Simulation summary

crystal & space group & system & theory & remark & result & expt. \\
\hline
Hf9Mo4Fe & P6_3/mmc & - & r²SCAN, from the optical spectrum & - & free-carrier plasma frequency ωp 2.12 eV & - \\
chalcopyrite copper aluminum disulfide & - & (101)-oriented surface & r2SCAN & - & γ_surf 0.6 J m⁻² & - \\
CdZnTe2 & R3m & - & G0W0@r²SCAN, with spin-orbit coupling where it matters, at 300 K & - & G0W0 hole density-of-states effective mass 0.47 m_0 & - \\
Zn2Sn2SbAs3 & C2 & - & r²SCAN+rVV10 & - & shear modulus μ 33 GPa; tensile modulus 84 GPa & - \\
Hg5O2F5 & C2/m & - & r²SCAN+rVV10, from the Fermi surface & - & directionally averaged Drude plasma energy 2.95 eV & - \\
Hg3(AsO4)2 & P21/c & - & HSE06 & - & computed energy gap 2.6 eV & - \\
Ba2ZnTeO6 & C2/m & - & r²SCANh & - & enthalpy of formation -2.2 eV/atom & - \\
AgAlSeS & Cc & - & Boltzmann equation in r²SCAN+rVV10 & - & ratio of coherence conductivity κc to total lattice thermal conductivity κL at 300 K (BTE with the r2SCAN functional) 17.33 %; max-to-min anisotropy ratio of the phonon thermal conductivity at 300 K from r²SCAN BTE calculations 1.27; 300 K lattice thermal conductivity (LTC) in the lowest-κ direction from r2SCAN Boltzmann transport calculations 0.67 W/m-K; r2SCAN Boltzmann-equation mean phonon linewidth relative to frequency at 300 K 4.41 %; Tr(κL)/3 at 300 K from DFT (r2SCAN) and the Boltzmann transport equation 0.73 W/m-K & - \\
MoSi & P2_13 & - & linear response in r²SCAN & - & electron-phonon mass enhancement parameter λ 1.05 & - \\
MgB4 & Pnma & temperature: 300 & PBEsol & - & phonon contribution to the thermal conductivity along c at 300 K (Peierls–Boltzmann equation, GGA-PBEsol) 13.08 W/m-K & - \\
Li5MgIn2 & R-3m & - & PBEsol & - & intrinsic (phonon-limited) resistivity along the easy transport direction at 300 K 10.63 μΩ cm; maximum-to-minimum directional resistivity ratio 1.13; Ziman resistivity ρe-ph at T = 77 K 1.74 μΩ cm; phonon-limited (1/ρ)(dρ/dT) at T = 300 K 0.376 % per K; τ_Drude(300 K) 10.9 fs; PBEsol plasma energy 6.38 eV & - \\
Y3GaO & Pnma & - & r2SCAN & - & volumetric mass density 5.56 g/cm3; cohesive energy per atom 5.16 eV/atom; density of states at the Fermi level 0.626 per eV per atom & - \\
BeSnSb2 & I-42d & - & Boltzmann equation in r²SCAN+rVV10 & - & ratio of coherence conductivity κc to total lattice thermal conductivity κL at 300 K (BTE with the r2SCAN functional) 0.43 %; max-to-min anisotropy ratio of the phonon thermal conductivity at 300 K from r²SCAN BTE calculations 1.15; 300 K lattice thermal conductivity (LTC) in the lowest-κ direction from r2SCAN Boltzmann transport calculations 18.27 W/m-K; r2SCAN Boltzmann-equation mean phonon linewidth relative to frequency at 300 K 0.45 %; Tr(κL)/3 at 300 K from DFT (r2SCAN) and the Boltzmann transport equation 20.07 W/m-K & - \\
NiTi2O5 & Cmcm & - & r²SCAN+U & - & magnetic moment 0.0 μB/atom & - \\
Y3C & Immm & - & r2SCAN & - & r2SCAN Fermi-surface spread of the superconducting gap Δk, including any spin-orbit correction 44 %; clean-limit λL (r2SCAN, SOC-corrected where applicable) 96 nm; ξ0 (clean limit, r2SCAN + any SOC correction) 45 nm; product λ⟨ω²⟩ of EPC constant and mean square phonon frequency in r2SCAN, with any SOC correction 420 meV²; ω_log (r2SCAN, with any SOC correction) 17.1 meV & - \\
CuHg2AlTe4 & Pmn2_1 & - & r²SCAN+rVV10 & - & bulk modulus B 49 GPa & - \\
orthorhombic zinc silicon nitride & Pna2_1 & - & the Bethe-Salpeter equation for an X-ray absorption spectrum (on r²SCAN's bands) & at one of N's 2 sites & BSE absorption cross-section at the first N K-edge peak 2.38 Mb & - \\
Na2PtS3 & C2/m & - & r²SCAN+rVV10 & - & volume 19 Å³/atom & - \\
TaFeSi & Pnma & - & r²SCAN+rVV10 & - & volume 14 Å³/atom & - \\
Ho6PuO12 & R-3 & - & r2SCAN & - & volumetric mass density 9.10 g/cm3; decomposition energy (negative if stable) -26 meV per atom & - \\
Sr2LaBeO5 & Pnma & - & r²SCAN+rVV10 & - & volumetric mass density 5.62 g/cm3; decomposition energy (negative if stable) 36 meV per atom; cohesive energy per atom 5.99 eV/atom & - \\
Mg2CdZn2S5 & I-4m2 & temperature: 300 & PBEsol & - & lattice thermal conductivity along the most conductive direction at 300 K from the Boltzmann transport equation with PBEsol 9.89 W/m-K; κl,avg (300 K, isotopically pure, BTE, PBEsol) 8.91 W/m-K; four-phonon scattering fraction for heat-carrying phonons at 300 K (BTE, PBEsol) 15.0 %; phonon mean free path at 50% cumulative lattice thermal conductivity at 300 K (BTE, PBEsol) 82.3 nm; κL along a at 300 K (PBEsol, phonon BTE) 9.89 W/m-K; PBEsol phonon thermal conductivity in the b direction at 300 K from Boltzmann transport theory 9.89 W/m-K & - \\
SrO3 & Aea2 & - & r2SCAN & - & enthalpy of formation -1.5 eV/atom & - \\
Dy5AuTl4 & P4/mmm & - & Meep, on r²SCAN & - & extinction ratio of the wire-grid polarizer at 365 nm 23.2 dB; transmittance of the wire-grid polarizer at 365 nm 66 % & - \\
holmium oxysulfate (Ho2O2(SO4)) & C2/c & - & r2SCAN & 4f moments left out & magnetic moment 0.0 μB/atom & - \\
Li2CuGa & F-43m & - & r2SCAN & - & volumetric mass density 4.61 g/cm3; decomposition energy (negative if stable) -5 meV per atom; cohesive energy per atom 2.72 eV/atom; density of states at the Fermi level 0.30 per eV per atom & - \\
AgIn & Pm-3m & - & r²SCAN, from the Fermi surface & - & directionally averaged Drude plasma energy 9.44 eV & - \\
barium triselenide (BaSe3) & P-42_1m & - & r2SCAN & - & volumetric mass density 5.36 g/cm3; decomposition energy (negative if stable) -20 meV per atom; cohesive energy per atom 3.65 eV/atom & density = 5.52 g/cm³ (BaS3 type, X-ray powder diffraction) \\
La4Nb3VO16 & P-4 & - & r²SCAN+rVV10 & - & maximum acousto-optic figure of merit M2 for longitudinal waves 2.31 10⁻¹⁵ s³/kg; maximum Brillouin figure of merit n⁷p²/(ρv) 138.5 10⁻⁹ m² s/kg; mean refractive index change per unit pressure 4.58 10⁻³ per GPa & - \\
BaMg2F6 & Pnma & - & r2SCAN & - & computed energy gap 7.7 eV & - \\
Ca2AuTaO6 & P2_1/m & - & r2SCAN & - & magnetic moment 0.0 μB/atom & - \\
AsS2 & P2_1 & (10-1)-oriented surface & r²SCAN+rVV10 & - & IP 5.7 eV & - \\